DFT results

a-SiO2 surface, OH coverage 4.1 nm⁻², reaction O-H* + SiMe2(NMe2)2 → O-SiMe(NMe2)2* + CH4 (first ligand exchange), cell cross-section 1.45 nm² parallel to the surface
functional: ωB97M-V//r2SCAN+rVV10
remark: not checked against measurements; one patch of a glass that a learned potential made
E_ads before reaction (negative = bound): -1.14 eV
overall reaction energy, from separated reactants to separated products: -2.21 eV

clean Ge0.875Sn0.125(001)-2×1, strained to the lattice of Ge (−1.9%), reaction GeH4(g) → GeH3* + H* (dissociative adsorption) at the two atoms of one dimer (bare Ge and bare Ge), 2.56 nm² cell
functional: RPBE//r2SCAN+rVV10
remark: not checked against measurements; one random arrangement of the alloy
E_ads before reaction (negative = bound): 0.15 eV
energy of the product relative to the separated reactants: -0.92 eV

β-Si3N4(0001) substrate with reactive-site densities of 6.0 NH2/nm² and 6.0 NH/nm², reaction N-H* + HfCp(NMe2)3 → N-Hf(C5H5)(NMe2)2* + HNMe2 (first ligand exchange), cell cross-section 1.50 nm² parallel to the surface
functional: r2SCAN+rVV10
remark: not checked against measurements
E_ads before reaction (negative = bound): -0.89 eV
overall reaction energy, from separated reactants to separated products: -0.42 eV
reaction energy ΔE, separated reactants → separated products, at the most favorable site found: -0.50 eV
energy of reaction from isolated reactants to adsorbed products, before any product desorbs: 0.01 eV

otherwise H-covered Ge(001)-2×1, reaction Si2H6(g) → SiH3* + SiH3* (dissociative adsorption) at the two atoms of one dimer (bare Ge and bare Ge), 2.56 nm² cell
functional: RPBE//r2SCAN+rVV10
remark: not checked against measurements
E_ads before reaction (negative = bound): 0.19 eV
energy of the product relative to the separated reactants: -1.19 eV